| Compound | Symmetry | Method | Remark | Density of states at the Fermi level [states/eV per atom] | Mean Fermi velocity [10⁵ m/s] |
|---|---|---|---|---|---|
| CuO2Sn | #99 | WC | doubtful | 0.449 | 3.289 |